With GGA-PBEsol, we obtain for YCl₃ (space group P6₃/m) (under uniaxial strain of -2.4% in the [0001] direction, other dimensions fixed) an electron band mass of 1.13 m0.
With GGA-PBE, we obtain for LaYAl₂O₆ (space group P4/mmm) an electron band mass of 0.51 m0.
Calculations on cubic perovskite BaTiO₃ with WC yield an electron band mass of 0.60 m0. As measured, BaTiO3 (P4mm) has an electron mass of 6.5 m_e.
With GLLB-SC, we obtain for ordered AlP₀.₂₅As₀.₇₅ (space group Cm) (-2.25% biaxial strain in (001), no Poisson relaxation) an electron band mass of 0.34 m0.
With LDA, we obtain for ordered Hf₀.₅Zr₀.₂₅Ti₀.₂₅O₂ (space group Pmm2) (+2% equibiaxial strain in (001)) an electron band mass of 1.25 m0.
With mBJ, we obtain for Mg2Zn3O5 (space group R3m) (at 8 GPa) an electron band mass of 0.39 m0.
With r²SCAN, we obtain for ScNbO₄ (space group P2₁) (with the lattice vectors of AlNbO₄) an electron band mass of 1.81 m0.
With WC, we obtain for PbCd4Se5 (space group Imm2) (+1.5% biaxial strain in the (010) plane, other dimensions held) an electron band mass of 0.69 m0.
With vdW-DF-C09, we obtain for TiPtS₄ (space group P2/m) (remark: doubtful: the gap is so narrow that the bands may be inverted) an electron band mass of 0.36 m0.
Calculations on ZnS (space group P6₃mc) (+2.25% [11̄00]/[0001] shear strain) with GGA-PBE yield an electron band mass of 0.17 m0. In experiments on unstrained ZnS (phase not stated), the electron mass is 0.28 m_e (at Γ).
With GGA-PBE, we obtain for In₄GaAl₂P₇ (space group R3m) (-1.5% uniaxial deformation along [112̄0]) an electron band mass of 0.10 m0.
Calculations on ordered Rb₀.₅K₀.₅H₂N (space group Pm) (-1.5% uniaxial deformation along [100]) with GGA-PBEsol yield an electron band mass of 0.40 m0.
With GGA-PBEsol, we obtain for MgLa₂TiO₆ (space group P4/mmm) (remark: doubtful) an electron band mass of 0.61 m0.
Calculations on Sc2Ge2Te5 (space group P-3m1) (+2% biaxial strain in the (0001) plane) with rev-vdW-DF2 (remark: doubtful) yield an electron band mass of 0.87 m0.
With AM05, we obtain for ordered Ba₀.₅Sr₀.₅HfO₃ (space group P4/mmm) (under uniaxial strain of +2% in the [001] direction, other dimensions fixed) an electron band mass of 0.47 m0.
Calculations on ordered Li₄Ba₀.₅Sr₀.₅B₂O₆ (space group Cmmm) with GGA-PBEsol yield an electron band mass of 0.63 m0.